Calculated properties

Task: estimate the RPBE ΔSCF on r2SCAN+rVV10 geometries result for a surface Ru atom (bonded to 9 Ru, and to C and Co of the adsorbate; level with the adsorbate-free surface's top heavy atom) beside intact adsorbed Co(CO)3(NO) on bare Ru(0001) surface (coverage 0.99 per nm²) (remark: its lab check passed, but had no case like this; partly dissociated, with a bond stretched by over 18%).
Answer: Ru 3d5/2 BE (vs. E_F, one-point calibration to experiment) 279.72 eV and Ru 3d5/2 core-level shift with respect to the substrate line -0.28 eV